[DFT (r2SCAN)] Pt5TlAs (space group P4/mmm, No. 123), at the r2SCAN equilibrium geometry: ballistic-limit conductance per cross-sectional area, current crossing the (001) plane = 0.221 ×10¹⁵ S/m², ballistic-limit conductance per cross-sectional area, current crossing the (100) plane = 0.175 ×10¹⁵ S/m², ballistic-limit conductance per cross-sectional area, current crossing the (110) plane = 0.187 ×10¹⁵ S/m², ballistic-limit conductance per cross-sectional area, current crossing the (101) plane = 0.198 ×10¹⁵ S/m², ballistic-limit conductance per cross-sectional area, current crossing the (111) plane = 0.197 ×10¹⁵ S/m²
[unimolecular rate theory on ωB97M(2)//PBE0-D3(BJ)] gaseous Sc(N(CH3)2)3, 10 Pa in 100 Pa of N2 (remark: the same calculation in ωB97M-V missed its lab check on main-group rates; the vapour is mostly oligomers, which may decompose faster; faster routes may be missing): upper-limit log10 rate (s⁻¹) of monomer-mediated one-step unimolecular decomposition, all channels, at 100 °C = -19.7, upper-limit log10 rate (s⁻¹) of monomer-mediated one-step unimolecular decomposition, all channels, at 200 °C = -10.0, upper-limit log10 rate (s⁻¹) of monomer-mediated one-step unimolecular decomposition, all channels, at 300 °C = -3.7, upper-limit log10 rate (s⁻¹) of monomer-mediated one-step unimolecular decomposition, all channels, at 400 °C = 0.7, temperature at which an upper bound on the total one-step unimolecular decomposition rate by way of monomers reaches 0.01 s⁻¹ = 335 °C